According to DFT-r2SCAN, Mo2Ni8Pd (space group C2/m) has a net magnetic moment μ of 0.35 Bohr magnetons per atom. At the DFT-r2SCAN level, Ca2H6Mn (space group Fm-3m) shows a net magnetic moment μ of 0.00 Bohr magnetons per atom. At the DFT-r2SCAN level, NiPu2O8 (space group C2/m) shows a net magnetic moment μ of 0.36 Bohr magnetons per atom. At the r2SCAN+U level, Ba2O6PuTh (space group C2/m) shows a net magnetic moment μ of 0.40 Bohr magnetons per atom. According to DFT-r2SCAN, AuPt2Ti3 (space group P4/mmm) has a net magnetic moment μ of 0.00 Bohr magnetons per atom. According to r2SCAN+U, Cs4LaNp3O12 (space group I4/mmm) has a net magnetic moment μ of 0.00 Bohr magnetons per atom. At the DFT-r2SCAN level, VNiPt (space group Pmmm) shows a net magnetic moment μ of 0.07 Bohr magnetons per atom. At the DFT-r2SCAN level, ordered Hf0.5Ti0.5Zn (space group P4/mmm) shows a net magnetic moment μ of 0.00 Bohr magnetons per atom. According to r2SCAN+U, MgO3V (space group Pnma) has a net magnetic moment μ of 0.00 Bohr magnetons per atom. According to r2SCAN+rVV10, AgMnSrTe3 (space group P21/m) has a net magnetic moment μ of 0.67 Bohr magnetons per atom. At the DFT-r2SCAN level, Al3Ti5Zr (space group P63/mcm) shows a net magnetic moment μ of 0.00 Bohr magnetons per atom. According to DFT-r2SCAN, La9Mg2Y (space group P4/mmm) has a net magnetic moment μ of 0.00 Bohr magnetons per atom.